DFT results

crystal, case, method, remark, result
clean Rh(111), "bis(ethylcyclopentadienyl)ruthenium adsorbed on a full inhibitor layer of butanethiol (bound by BuSH → C4H9S* + ½ H2; 7.0 per nm²), supercell area of 0.99 nm²", transition-state theory on optB88-vdW//r²SCAN+rVV10, not checked against measurements; its electronic state is in doubt; r2SCAN+rVV10's magnetism here may be an artefact; with estimated vibrations, log10 of the rate constant of molecular desorption in s⁻¹ (150 °C) 9.7; log10 of the rate constant of molecular desorption in s⁻¹ (250 °C) 11.3; log10 of the rate constant of molecular desorption in s⁻¹ (350 °C) 12.4
clean Ru(0001), "reaction HfCl4 → HfCl3* + Cl* at a full inhibitor layer of (dimethylamino)dimethyl(octyl)silane (bound by SiMe2(nOct)(NMe2) → SiC12H28N* + ½ H2; 1.9 per nm²), less one molecule per cell,, 1.57 nm² slab cell, gas phase at 10 Pa", transition-state theory on rev-vdW-DF2//r²SCAN+rVV10, "not checked against measurements; from a constrained structure, not a true saddle; the inhibitors move aside, over an unknown barrier; the rate leaves out the wait in a deeper state, so may be far too fast; the reference layer relaxed to a lower form; the top may be a constrained point on the way into the layer; with estimated vibrations", "log10 of the net rate per site in s⁻¹, ignoring competing reactions (150 °C) 4.1; log10 of the net rate per site in s⁻¹, ignoring competing reactions (250 °C) 4.0; log10 of the net rate per site in s⁻¹, ignoring competing reactions (350 °C) 3.7"
amorphous MoO3 with 4.1 OH/nm² (model of the native oxide on Mo), "reaction O-H* + MoO2Cl2 → O-MoO2Cl* + HCl at a full inhibitor layer of pyridine (bound by pyridine → C5H4N* + H*; 2.0 per nm²), less one molecule per cell,, supercell area of 1.46 nm²", rev-vdW-DF2//r²SCAN+rVV10, "not checked against measurements; a lower path may exist; from a constrained structure, not a true saddle; its electronic state is in doubt; one patch of a glass that a learned potential made; the constraint may raise the top", activation barrier (from the adsorbed state) 1.09 eV
clean W(110), "reaction HfCp(NMe2)3 → C11H22HfN3* + H* (by C-H scission; HfCp(NMe2)3 = (cyclopentadienyl)tris(dimethylamido)hafnium) at a full inhibitor layer of 1-octanethiol (bound by OctSH → C8H17S* + ½ H2; 6.1 per nm²), less one molecule per cell,, 1.48 nm² slab cell, gas phase at 10 Pa", transition-state theory on r²SCAN+rVV10, "not checked against measurements; from a constrained structure, not a true saddle; with estimated vibrations", Arrhenius activation energy of the reaction from the adsorbed state (250 °C) 4.61 eV; log10 of the prefactor of the reaction from the adsorbed state in s⁻¹ (250 °C) 8.2; log10 of the rate constant of the reaction from the adsorbed state in s⁻¹ (250 °C) -36.2; log10 of the reaction probability per collision (250 °C) -50.6
"bare cubic TaN(100), distorted", "reaction Mo(cht)(CO)3 → Mo(cht)(CO)2* + CO* (Mo(cht)(CO)3 = tricarbonyl(cycloheptatriene)molybdenum), supercell area of 1.54 nm²", rev-vdW-DF2//r²SCAN+rVV10, r2SCAN+rVV10 missed its lab check on barriers; a structure isn't fully relaxed; its electronic state is in doubt; the ideal slab's distortion is peculiar to this cell, transition-state energy (relative to the separated reactants) -1.48 eV
α-cristobalite SiO2(101) with 4.9 OCH3 per nm², "reaction OMe* + HfCl4 → Cl* + HfCl3(OMe), 1.63 nm² cell, gas at 10 Pa", transition-state theory on ωB97M-V//r²SCAN+rVV10, r2SCAN+rVV10 missed its lab check on sticking probabilities, "log10 of the net rate per site in s⁻¹, ignoring competing reactions (150 °C) -5.5; log10 of the net rate per site in s⁻¹, ignoring competing reactions (250 °C) -4.4; log10 of the net rate per site in s⁻¹, ignoring competing reactions (350 °C) -4.0; log10 of the net rate per site in s⁻¹, ignoring competing reactions (450 °C) -3.7"
clean TiN(100), "reaction [C6H6N]* + Ru(cymene)(chd) → [C6H6N]Ru(cymene)* + chd (Ru(cymene)(chd) = (1,3-cyclohexadiene)(p-cymene)ruthenium) at a full inhibitor layer of aniline (bound by aniline → C6H6N* + ½ H2; 4.5 per nm²), less one molecule per cell,, supercell area of 1.78 nm²", r²SCAN+rVV10, not checked against measurements; a spectator ligand has slipped on or left its metal; an unconfirmed saddle; its electronic state is in doubt, activation barrier (from the adsorbed state) 2.67 eV
amorphous HfO2 with 6.7×10¹⁴ OH/cm², "GaCl3 adsorbed on a full inhibitor layer of aniline (bound by aniline + OH* → C6H6N* + H2O; 4.2 per nm²), less one molecule per cell,, supercell area of 1.19 nm²", optB88-vdW//r²SCAN+rVV10, not checked against measurements; one patch of a glass that a learned potential made, molecular adsorption energy (negative if bound) -1.19 eV